{"compound": "bare Co(0001)", "system": "Cl atom (bonded to 3 Co of the surface) of the adsorbed product of the step MoO2Cl2 → MoO2Cl* + Cl*, coverage 1.19 per nm²", "method": "RPBE ΔSCF on r2SCAN+rVV10 geometries", "remark": "its lab check passed, but had no case like this; the product may have lower forms", "E_B(Cl 2p3/2) (E_F = 0, calibrated to one experimental line) [eV]": 198.68}
{"compound": "HfOF2 in the amorphous phase", "system": "reaction Hf(CO)* + 4 F* → Hf vacancy + HfF4(CO)(g) at a top Hf atom (originally bonded to 6 F), surface area of 1.39 nm² per cell", "method": "ωB97M-V//r2SCAN+rVV10", "remark": "not checked against measurements; a state may be metastable; one site of one small amorphous model", "energy change on desorption of the etch product [eV]": 3.21}
{"compound": "reaction MoO(acac)2(OH)* + H* → MoO(acac)2* + H2O* on Mo(111)", "system": "acac: acetylacetonate", "method": "harmonic transition-state theory on r2SCAN+rVV10//rev-vdW-DF2", "remark": "the same calculation in rev-vdW-DF2 missed its lab check on barriers; close to its periodic image, so may depend on the cell's size; the barrier may be far too high, as the path may not begin at the reactant's lowest pose; only an estimate, as no saddle converged", "common logarithm of the rate constant of the forward reaction in s⁻¹ per site, at 200 °C and unit coverages": -19.5, "common logarithm of the rate constant of the forward reaction in s⁻¹ per site, at 300 °C and unit coverages": -13.8, "common logarithm of the rate constant of the forward reaction in s⁻¹ per site, at 400 °C and unit coverages": -9.8}
{"compound": "interstitial O near the a-HfO2/a-In2O3 interface", "system": "3.1 Å into the amorphous HfO2 from interface 1, bonded to 3 Hf at charge 0, bonded to 3 Hf at charge -2, Fermi level at the VBM of amorphous In2O3, against O2 molecules", "method": "HISS", "remark": "one site in one model; not converged with the cell's size; its depth differs with its charge; not checked against measurements", "ΔH_f (q = -1) [eV]": 2.29}